Computed values

Formula & System & Functional & Remark & Total energy referenced to the monoclinic film [meV per formula unit] \\
\hline
antipolar orthorhombic (Pbca) ZrO$_2$ doped with 12.5 cat.% Al, charge-compensated by oxygen vacancies on 3.12% of the O sites & on a (001) polar-phase template at 0% epitaxial strain, in its own energetically favored orientation, one Zr$_{28}$Al$_4$O$_{62}$ quasirandom configuration & DFT (PBEsol) & not checked against measurements & 69.0 \\